{"formula": "Mg2ZnO3", "sg": "Immm", "case": "+1% biaxial strain in the (010) plane", "xc": "revPBE", "energy relative to the unstrained cell [meV/atom]": 1.620, "mean in-plane stress, positive in tension [GPa]": 2.470}